[HSE06 on r2SCAN geometries] SiC [F-43m], N_Si substitutional defect at a 90° Shockley partial with C core, Burgers vector 1/6⟨112⟩, line along ⟨110⟩, glide plane (111), core structure: glide set, with the double-period reconstruction, one defect per 12.3 Å of line (remark: the same calculation in r2SCAN missed its lab check in Si): defect–dislocation binding energy for q = +1, positive for attraction = 3.16 eV, defect–dislocation binding energy for q = 0, positive for attraction = 3.48 eV
[HSE06 on r2SCAN geometries] Ge [Fd-3m], lithium interstitial at the Lomer edge dislocation, Burgers vector 1/2⟨110⟩, line along ⟨110⟩, glide plane (001), core structure: 5/7 ring, one defect per 16.1 Å of line (remark: the same calculation in r2SCAN missed its lab check in Si; an electronic state is unsure; the crystal between the cell's cores is strongly sheared): defect–dislocation binding energy for q = +1, positive for attraction = 0.29 eV